Computed values

When the (100) surface of Rb3TaO3(O2) (P2_1/c, #14) is calculated with DFT (r2SCAN), the surface energy σ is 0.18 J m⁻².
We ran DFT (r2SCAN) on Ba2Fe4OS5 (Pmc2_1, #26) and found that its ρ_calc is 4.36 g/cm^3 and its cohesive energy is 4.69 eV/atom.
When BaBS3 (P1, #1) is calculated with r²SCAN+rVV10, the ΔEf is -1.28 eV/atom.
When Zr4B2C2O (P-3m1, #164) is calculated with DFT (r2SCAN), the resistivity ρ at 300 K is 13.8 micro-ohm cm.
When CsInSb4 (Pnma, #62) (temperature: 300, bands: hse06, carriers: electrons, doping: 19) is calculated with strained cells' levels (r²SCAN, without spin-orbit coupling), the electron deformation potential is 3.5 eV.
When Y2BiO2 (I4/mmm, #139) is calculated with r²SCAN, for the best-conducting or the mean polarisation, the lowest plasmon energy ħω_p (highest-conductivity or averaged polarization) is 2.31 eV.
When the (010) surface of Cs3Bi2V2O8(AsO4) (C2/c) is calculated with DFT (PBEsol) (remark: perhaps lowered by a distortion), the surface energy σ is 0.38 J m⁻².
When CsPt9AgGeSb2 (Amm2, #38) is calculated with DFT (r2SCAN), the average volume per atom is 20.3 Å^3/atom.
When SrMgZnTeO6 (P-3) is calculated with hybrid DFT (HSE06), the calculated band gap Eg is 4.49 eV.
When ZnGa2ON2 (P3m1) (temperature: 300) is calculated with DFT (r2SCAN), the κph ∥ c (300 K, BTE, r2SCAN) is 28.45 W m-1 K-1.
When MgCd2P2 (P-3m1, #164) is calculated with DFT (r2SCAN), the electronic part of the relative permittivity at the r²SCAN level is 11.85.
When Li4MgHf15N20 (P4/m, #83) is calculated with DFT (r2SCAN), the reflectance difference between polarizations at 555 nm is 0 points.
When Tl2La4Ag4Te9 (C2/m) is calculated with DFT (r2SCAN), the B0 is 33 GPa.
When WBO4 (I4_1/amd, #141) is calculated with r²SCAN+U, the G is 129 GPa and the E-modulus is 334 GPa.
When Pd3Te4 (R-3m, #166) (spin-orbit: if heavy) is calculated with the bands' velocities (r²SCAN, with PBEsol's spin-orbit correction), the ħω_p (r²SCAN) is 4.67 eV.
When In2Sb2B3N3Te6 (P3, #143) is calculated with hybrid DFT (HSE06), the calculated band gap Eg is 0.58 eV.
When CuBe2AlTe4 (I-4) (temperature: 300) is calculated with Boltzmann equation in r²SCAN+rVV10, the average lattice thermal conductivity at 300 K (r2SCAN+rVV10) is 19.4 W m-1 K-1, the 300 K lattice thermal conductivity (LTC) in the lowest-κ direction from r2SCAN Boltzmann transport calculations is 18.05 W m-1 K-1, the κL,max/κL,min at 300 K (r2SCAN, BTE) is 1.11, the mean relative spectral width of the phonon modes at 300 K from Boltzmann transport theory at the r²SCAN level is 0.74 % and the fraction of the phonon thermal conductivity carried by interband tunneling at 300 K (r2SCAN BTE) is 0.27 %.
We ran r²SCAN+rVV10 on PbPtSe3 (R-3) and found that its lattice thermal conductivity along the a axis at 300 K from the Boltzmann transport equation with r2SCAN is 2.71 W m-1 K-1, its κL along b at 300 K (r2SCAN, phonon BTE) is 2.71 W m-1 K-1, its κph ∥ c (300 K, BTE, r2SCAN) is 1.21 W m-1 K-1, its cutoff MFP giving half of the total lattice thermal conductivity at 300 K by the BTE with the r2SCAN meta-GGA is 42.5 nm, its direction-averaged phonon thermal conductivity of the isotopically pure crystal at 300 K from the Boltzmann transport equation with r2SCAN is 2.23 W m-1 K-1 and its τ_4ph⁻¹/τ_tot⁻¹ for heat-carrying modes (r2SCAN-BTE, T = 300 K) is 7.0 %.
We ran hybrid DFT (HSE06) on In4AsP3 (P-43m, #215) and found that its calculated smallest direct gap is 1.15 eV.
When V2SiO5 (Fddd) is calculated with Boltzmann equation in r²SCAN+U, the off-diagonal share of the phonon thermal conductivity at 300 K in an r2SCAN+U BTE calculation is 6.89 % and the mean relative phonon linewidth at 300 K (r2SCAN+U) is 1.4 %.
When chalcopyrite BeCN2 (I-42d, #122) (temperature: 300) is calculated with DFT (r2SCAN), the κph ∥ c (300 K, BTE, r2SCAN) is 439.06 W m-1 K-1.
When Ba6Mn5O15 (R32, #155) is calculated with r²SCAN+U, the average volume per atom is 14.5 Å^3/atom.
When Sr2AuO3 (C2/m) is calculated with r²SCAN with independent particles and HSE06's gap, at long wavelengths, the zero-frequency birefringence at the independent-particle level is 1.040 and the static refractive index in the independent-particle approximation is 2.49.
We ran r²SCAN+U on Mg31NiO32 (R-3m) and found that its largest atomic magnetic moment is 1.69 μ_B.
We ran DFT (r2SCAN) on the (221) surface of MgCd3 (Pm-3m) and found that its electron work function is 4.00 eV.
We ran hybrid DFT (HSE06) on Y3Cu8MgO16 (P1, #1) and found that its average volume per atom is 10.6 Å^3/atom.
We ran r²SCAN+rVV10, for the best-conducting or the mean polarisation on NaSc2ZrO2N2 (R-3m, #166) and found that its threshold energy for interband transitions to give ε″ = 1 (most conductive or averaged polarisation) is 1.74 eV and its lowest plasmon energy ħω_p (highest-conductivity or averaged polarization) is 1.64 eV.
When Y3ScO6 (R-3, #148) is calculated with r²SCAN0, the average volume per atom is 13.9 Å^3/atom.
We ran DFT (r2SCAN) on MoReTc2 (P42/mmc) and found that its B0 is 320 GPa.
When Sn4GeSbI (F222, #22) is calculated with DFT (r2SCAN), the ΔEf is -0.01 eV/atom.
When the (001) surface of MgCoRhS4 (Imma, #74) (no spin) is calculated with DFT (r2SCAN), the surface energy σ is 0.95 J m⁻².
We ran DFT (r2SCAN) on the (10-10) surface of Mg2TiO3 (P6_3/mmc, #194) and found that its surface energy σ is 1.56 J m⁻².